DFT results

C18H18Br2N2O2 in P-1, at a pressure of 1 GPa by r2SCAN+D3(BJ) → volume change -6.191 %